Computed values

amorphous oxide with a metal composition of In:Ga:Zn = 3:1:2, O atom (bonded to 2 In and 2 Ga; to 2 In and 1 Ga without the defect; 2.31 Å from the defect) at an O vacancy (charge +2; the missing O was bonded to 1 In, 2 Ga and 1 Zn; nearest metals Zn at 2.0 Å, In at 2.1 Å, Ga at 2.2 Å, Ga at 2.3 Å and In at 3.7 Å) by HSE06 on r2SCAN geometries (remark: such values missed their lab check; a learned potential made the glass; includes a lasting rearrangement of the glass) → ¹⁷O QCC (C_Q) 5.11 MHz
amorphous InGaZnO4 (cooled at 270 K/ps), O atom (bonded to 2 In and 1 Zn; 3.73 Å from the defect) at interstitial H (charge +1; as a hydroxyl; nearest metals Zn at 2.4 Å, Zn at 2.6 Å, In at 2.7 Å, Ga at 3.0 Å and In at 3.0 Å) by LAK on r2SCAN geometries (remark: such values missed their lab check; a learned potential made the glass; includes a lasting rearrangement of the glass) → ¹⁷O QCC (C_Q) 3.35 MHz
amorphous oxide with a metal composition of In:Ga:Zn = 2:2:1, O atom (bonded to 2 In and 1 Ga; 2.99 Å from the defect) at interstitial H (charge -1; as H on metal; nearest metals Ga at 1.8 Å, In at 1.9 Å, Ga at 2.8 Å, In at 3.1 Å and In at 3.3 Å) by DFT (r2SCAN) (remark: such values missed their lab check; a learned potential made the glass; usually not the lowest form at this charge) → ¹⁷O QCC (C_Q) 4.87 MHz, electric field gradient asymmetry parameter 0.59
amorphous oxide with a metal composition of In:Ga:Zn = 2:1:2, O atom (bonded to 3 In and 1 Zn; 3.96 Å from the defect) at an O vacancy (charge +2; the missing O was bonded to 1 Ga and 3 Zn; nearest metals Ga at 2.1 Å, Zn at 2.2 Å, Zn at 2.3 Å, Zn at 2.7 Å and Zn at 3.2 Å) by HSE06 on r2SCAN geometries (remark: such values missed their lab check; a learned potential made the glass; includes a lasting rearrangement of the glass; the sign means little, as η is near 1) → ¹⁷O QCC (C_Q) -2.06 MHz